Computed values

| Crystal | Space group | System | Theory | Ionization potential [eV] |
|---|---|---|---|---|
| CsBr | - | thin film exposing the (10-10) face, approximately 13 Å thick, with Tl on the outermost Cs sites | HSEsol | 6.26 |
| Ge2PtS2Te2 | C2/m | 2D sheet, N = 3 layers | DFT (LDA) | 5.65 |
| (110)-oriented Al2Se3 surface | Imm2 | slab thickness = 10.9 Å | DFT-HSE06 | 6.92 |
| (100)-oriented ordered Mg0.5Cd0.5S surface | P-4m2 | slab thickness = 10.2 Å | DFT-r2SCAN | 6.30 |